We ran rev-vdW-DF2 on PF3/Mo(110) (remark: this method missed its lab check on binding energies) and found that its adsorption Gibbs free energy ΔG_ads(T, p) at T = 200 °C and p = 10 Pa, harmonic approximation is -0.29 eV, its adsorption Gibbs free energy ΔG_ads(T, p) at T = 300 °C and p = 10 Pa, harmonic approximation is -0.04 eV and its adsorption Gibbs free energy ΔG_ads(T, p) at T = 400 °C and p = 10 Pa, harmonic approximation is 0.20 eV.

When gaseous Mo(SiHCl2)Cl4 is calculated with ωB97X-D3(BJ), the μ is 2.01 D.

We ran HSE06-D3(BJ)//r²SCAN+rVV10 on the reaction In (adatom) + Si (top layer) → In (top layer) + Si (adatom) (an adatom's exchange into the top layer) on clean Si(001)-2×1, strained by −3.0% in its plane (2.22 nm² cell) (remark: not checked against measurements; its electronic state is in doubt) and found that its energy of reaction to the product, lowest-energy site found is 1.15 eV.

We ran PBEsol on r²SCAN+rVV10 geometries on rutile TiO2 with 1 Ca for Ti and 2 interstitial H in 16 formula units (lowest arrangement found, stress-free, space group P1, the ideal rutile cell's axes a ≤ b) (remark: this method missed its lab check; the rutile cell can't hold a distortion that may lower it) and found that its high-frequency dielectric constant along a is 6.66, its ε_∞ (E ∥ b) is 6.67 and its optical permittivity ε_∞ along c is 7.72.

We ran scalar-relativistic PBE0 on a free pair of neutral lithium and rhenium atoms (lowest electronic state obtained, classical binary collision, repulsive part of the potential only, energy in the centre-of-mass frame) (remark: not checked against measurements) and found that its σ_MT(E = 100 eV) is 2.08 Å², its σ_MT(E = 300 eV) is 1.14 Å², its σ_MT(E = 1000 eV) is 0.520 Å² and its σ_MT(E = 3000 eV) is 0.220 Å².

We ran DFT-r2SCAN on H_i in a-Ga2O3 (sample #8 (180 atoms), Fermi level at the CBM, relative to ½H2) (remark: a learned potential made the glass; not checked against measurements) and found that its lowest defect formation energy over all sites, charge state +1 is -0.29 eV and its E_form at the most stable site (q = -1, hydride only for q = -1) is 0.37 eV.

We ran PBEsol ΔSCF on r²SCAN+rVV10 geometries on a C atom (bonded to H, O and C) of intact adsorbed benzaldehyde on amorphous SiO2 after drying, with 1.4 free OH/nm² and exposed, strained Si centers (at a coverage of 0.69/nm²) (remark: its lab check passed, but had no case like this; one small patch, and a learned potential made the glass; the surface is metastable, as it has a lower form; at best metastable, as a reacted form is lower; less sure, as electrons probably drifted into a level that the hole pulls down) and found that its BE(C 1s) relative to E_vac of the surface prior to adsorption (single-line experimental calibration) is 293.51 eV.

We ran DFT-PBEsol on P at the metal/ceramic-type coincidence boundary joining Cu(111) to the Si-terminated (111) face of 3C-SiC (solute coverage 1 atom per 0.72 nm², 13:9 coincidence cell, 13.9° rotation, SiC strained -1.4% and -1.4%) (remark: the same calculation in r2SCAN missed its lab check; an idealized interface, with no sites tried inside the SiC; the conductor would break within itself first; includes a transfer of charge that parted faces wouldn't have) and found that its free-surface minus interface segregation energy per solute atom (Rice-Wang, negative = embrittling), with the solute on the SiC fracture surface is -1.69 eV.

We ran LDA on r²SCAN+rVV10 geometries on a capacitor at V = 0 (film: wurtzite Zn0.67Mg0.33O (0001), both electrodes: TaN (111) with N termination) (8 cation layers thick, ordered alloy with minority cations in zigzag chains, rock-salt TaN strained to match the film, abrupt interfaces, single domain) (remark: the same calculation in r2SCAN+rVV10 missed its lab check; an electrode reconstructed; sensitive to the k-mesh; carriers spilled into the film in r2SCAN+rVV10, so barriers and fields reflect a pinned band edge, not the interface; includes any change in the interface's bonding) and found that its ΔΦ_B for electrons (P away from electrode − P toward electrode) is -0.47 eV.

We ran DFT-r2SCAN on polar o-Hf0.5Zr0.5O2 with 6.25% of the cations replaced by Sc and 1.56% of the O sites left vacant as compensation (Hf15Zr15Sc2O63 SQS (one configuration), (111) film strained biaxially by -2%, collective polarization reversal with role reversal of polar and spacer layers) (remark: not checked against measurements) and found that its transition-state energy for polarization switching, relative to the initial polar state is 49.0 meV per formula unit, its ΔE between final and initial polarization states, E_final − E_initial, with dopants kept on their original sites is 17.9 meV per formula unit and its P_s = ΔP/2 along the c axis is 52.7 μC/cm².

When an F atom (bonded to 2 Al of the surface) of reacted XeF2 (split into Xe (with no bond to the surface) and 2 × F (on Al)) on am-Al2O3 with a surface F concentration of 7.2 at./nm² (at a coverage of 0.90/nm²) is calculated with HSE06 ΔSCF on r²SCAN+rVV10 geometries (remark: not checked against measurements; one small patch, and a learned potential made the glass; the surface is metastable, as it has a lower form; other products may be lower), the F 1s binding energy shift relative to F bonded to Xe in gas-phase XeF2 is 3.68 eV.

When the polar Pca2₁ phase of ZrO2 with 3.12 cat.% In and 3.12 cat.% Ta (no applied stress, one quasirandom Zr30InTaO64 supercell, single-domain homogeneous reversal by way of the T phase (P4_2/nmc)) is calculated with DFT-PBEsol (remark: not checked against measurements), the transition-state energy for polarization switching, relative to the initial polar state is 41.1 meV per formula unit, the ΔE between final and initial polarization states, E_final − E_initial, with dopants kept on their original sites is -0.7 meV per formula unit and the P_s = ΔP/2 along the c axis is 54.2 μC/cm².

We ran PBEsol (partly with r²SCAN force constants) + T-matrix and Boltzmann transport on Ge(C) in 4H-SiC (4H polytype, C(h) site, q = +1, 1 unpaired electron, no phonon-carrier scattering, defect concentration 1×10²⁰ cm⁻³, directionally averaged) (remark: the same calculation in r2SCAN missed its lab check on dopants that give free carriers; the defect's scattering is probably a little low; leaves out scattering by the defect's spin or reorientation; rough, as its electronic state depends on the k-points; sensitive to a small gap between the defect's levels) and found that its reduction in lattice thermal conductivity at 300 K is 67 % and its Δ(1/κ) at 300 K is 4.7 m K/kW.

When the first transition state in the aqueous cleavage of the Si-C bond of Si(OH)3-CH(SiH3)2 (a cluster model of SiC or SiCO) by water (3 further explicit waters, in pure water, associative path; at this point: Si-O forms and 2 H transfers) is calculated with ωB97M-V/SMD//B3LYP-D4, the Si-C Wiberg bond order (bond to the leaving group) is 0.68, the charge of the central Si in Knizia's intrinsic atomic orbital scheme is 1.78 e, the leaving C atom charge (IAO) is -1.29 e and the bond order (Wiberg) of the nascent Si–O bond is 0.49.

When an H atom (of a hydroxyl; nearest O at 0.972 and 2.19 Å; its O has Ga at 1.86 Å (which has 4 O), Zn at 2.15 Å (4 O)) at interstitial H (charge -1; as a hydroxyl; nearest metals Ga at 2.3 Å, Zn at 2.8 Å, Ga at 3.0 Å, Ga at 3.1 Å and Ga at 3.1 Å) in amorphous oxide of Ga and Zn in the atomic ratio 5:1 is calculated with HSE06 on r²SCAN geometries (remark: such values missed their lab check, which had only other elements; a learned potential made the glass; metals trap two of the electrons, and in HSE06 such forms are almost never as stable as charge +1), the ²H quadrupole coupling constant C_Q is 0.281 MHz and the quadrupolar asymmetry parameter η_Q is 0.06.

We ran r²SCAN+rVV10 with HSE06 band edges on interstitial Co in 2H-WS2 (P63/mmc) (remark: a lower state may be missing; less sure for a partly filled d or f shell) and found that its (+1/0) thermodynamic transition level above the valence band edge is 0.60 eV, its (+1/0) thermodynamic transition level below the conduction band edge is 0.98 eV, its (0/-1) thermodynamic transition level above the valence band edge is 0.89 eV and its (0/-1) thermodynamic transition level below the conduction band edge is 0.69 eV.

We ran DFT-PBEsol on substitutional Mn on the Ta site at the 1/2⟨111⟩ edge dislocation in Ta (Im-3m) (dislocation with b = 1/2⟨111⟩ lying along ⟨112⟩ in the (110) slip plane, defect–image distance 8.0 Å along the line) and found that its Mn nearest-neighbour distance in bulk is 2.74 Å and its Lowdin charge of Mn, bulk is 0.34 e.

We ran DFT (LDA) on polar orthorhombic HfO2 whose cation sites are 6.25% Y and 6.25% Sc, with 3.12% of the O sites vacant to compensate (fully relaxed, single Hf28Y2Sc2O62 SQS) and found that its ⟨ε^S⟩, static relative permittivity is 21.3, its static dielectric tensor component ε_11 at fixed strain, with 1 along the long axis a is 19.0, its strain-clamped static dielectric constant ε_bb is 22.1 and its κ along the polar axis c (static, fixed strain) is 22.9.

When C in place of one Si atom 3.0 Å below the Co/Si-terminated CoSi(100) surface (C relaxes off the site) is calculated with rev-vdW-DF2 (remark: this method missed its lab check on pure metals; the clean slab may be magnetic), the substitutional incorporation energy (C supplied by gaseous CH4 minus 2 H2, displaced Si going to crystalline Si) is 4.66 eV.

We ran LAK on r²SCAN geometries on an O atom (bonded to 2 In and 1 Zn at 1.91 to 2.10 Å) in low-density non-crystalline InGaZnO4 (mass density 4.75 g/cm³) (defect-free, melt-quenched sample 7) (remark: such values missed their lab check; a learned potential made the glass) and found that its ¹⁷O NMR quadrupolar coupling parameter C_Q is 4.41 MHz.

We ran B2GP-PLYP-D3(BJ)//ωB97X-D3(BJ) on gaseous Nb(NtBu)H (name: (tert-butylimido)hydridoniobium) (remark: not checked against measurements) and found that its IE_v is 6.60 eV, its adiabatic IP is 6.46 eV and its EA_v is 0.54 eV.

We ran rev-vdW-DF2 on F in place of one Co atom 0.2 Å below the Al/Co-terminated CoAl(110) surface (F relaxes off the site) (remark: run without spin, though it may be magnetic) and found that its height of the fluorine atom over the uppermost atoms of the pristine surface is 1.18 Å, its distance of F from the ideal lattice position is 2.23 Å, its shortest d(F–Al) is 1.77 Å, its shortest d(F–Co) is 2.08 Å, its Bader charge on F is -0.84 e and its maximum host-atom displacement is 0.13 Å.

When the anatase polymorph of TiO2 doped substitutionally with 2 In (for Ti) and interstitially with 2 H per 8 formula units (lowest in energy of the arrangements tried, cell shape and volume relaxed, space group P1, parent anatase cell axes with a ≤ b) is calculated with DFT-PBEsol (remark: not checked against measurements; includes local shifts around the defects), the site-averaged Ti polar displacement δ_a is 0.014 Å, the mean Ti polar displacement along the b axis is 0.036 Å, the mean Ti polar displacement ⟨u_c⟩ is 0.037 Å and the ionic polarization calculated from formal charges is 2.8 μC/cm².

When the gas-phase dissociative electron attachment e⁻ + PH(NHMe)2 → P(NHMe)2 + H⁻ is calculated with B2GP-PLYP-D3(BJ)//ωB97X-D3(BJ) (remark: not checked against measurements), the thermochemical threshold E_th(0 K) is 2.69 eV.

When gaseous BiH (name: bismuth monohydride) is calculated with ωB97M-V without VV10//ωB97X-D3(BJ), the dipole moment μ is 0.68 D.

We ran r²SCAN+rVV10 on the reaction B-N + HF → B-F + H-N of one molecule with one B-N bond in amorphous SiBCN with 8 at.% H (Si28B24N54C8H10 model) (at one 1.44 Å bond picked for a low transition state, with the attacked B bonded to 3 N, and the leaving N to 1 H, 1 B and 1 Si at angles of 116° and 118° to the bond, with the molecule beside it, before it reacts) (remark: the glass is a bond-switching model) and found that its net charge on the attacked B by Bader partitioning is 2.27 e, its Bader effective charge of the departing N atom is -1.93 e, its q_Bader(F of the molecule) is -0.80 e and its QTAIM charge of the transferred H atom is 0.72 e.

We ran optB88-vdW//r²SCAN+rVV10 on trihydrido(trimethylamine)aluminium adsorbed on bare (111) face of copper (0.88 nm² surface unit cell) (remark: not checked against measurements) and found that its molecular E_ads, negative for exothermic adsorption is -1.42 eV.

When *CH4 → *CH3 + *H over Ir(211) is calculated with rev-vdW-DF2, the C-H separation at the saddle point for the dissociating bond is 1.43 Å, the imaginary frequency of the transition state (magnitude, rigid slab) is 819 1/cm, the net atomic Bader charges summed over the adsorbate in the transition state is 0.02 e and the ZPE(TS) − ZPE(reactant state) is -0.10 eV.

When a random atom in amorphous multicomponent oxide with In, Ga and Zn cations in a mole ratio of 2:1:2 (defects: none) is calculated with LAK ΔSCF on r²SCAN geometries (remark: not checked against measurements; a learned potential made the glass), the mean shift in Ga 2p core-electron binding energy (ΔCEBE) across 8 sites, measured from the gallium average in the defect-free film is -0.05 eV, the Ga 2p core-level binding energy shift relative to the Ga average in the defect-free film (minimum over 8 sites) is -0.29 eV, the highest of 8 site-resolved gallium 2p binding-energy shifts, with the gallium mean in the defect-free film taken as zero is 0.29 eV, the 1σ spread of the Ga 2p core-level binding-energy shift over 8 sites is 0.19 eV, the mean shift in In 3d core-electron binding energy (ΔCEBE) across 8 sites, measured from the indium average in the defect-free film is -0.05 eV and the In 3d core-level binding energy shift relative to the In average in the defect-free film (minimum over 8 sites) is -0.42 eV.

When AlY2Ge3 (Pnma) (DFT-r2SCAN optimised structure, b_0 < a_0 < c_0) is calculated with r²SCAN + Boltzmann transport with a constant mean free path (remark: not checked against measurements), the three-axis average of the transverse orbital MR at a field-mean free path product of 100 T nm is 2.5 %, the three-axis average of the transverse orbital MR at a field-mean free path product of 1000 T nm is 50 %, the longitudinal orbital magnetoresistance Δρ/ρ at Bℓ = 100 T nm, averaged over three axes is 1.2 % and the longitudinal orbital magnetoresistance Δρ/ρ at Bℓ = 1000 T nm, averaged over three axes is 21 %.

When the (Vac(N)–C(N)) defect complex in wurtzite AlN (P6_3mc) (charge +1, spin 1/2, about Cs symmetry, nucleus: Al with 4 N at 1.87 to 1.91 Å, 2.98 Å from the atom with the most spin, mean of 2 alike) is calculated with r²SCAN on HSE06 geometries, the net spin within the atom's Voronoi cell is 0.003 electrons.

We ran r²SCAN-D4/SMD//B3LYP-D4 on Si-N bond breaking in silicon nitride (modeled by the cluster Si(OH)3-N(SiH3)2) by an aqueous F⁻/NH4⁺ etchant (associative mechanism, 3 additional explicit waters, preformed etchant complex at 1 mol/L) (remark: this method missed its lab check; the change with temperature is unreliable; ωB97M-V's Si-N barriers are far below those from measured etch rates) and found that its log10(k_Eyring/s⁻¹) per bond at 80 °C with 1 mol/L pre-associated etchant is 3.9.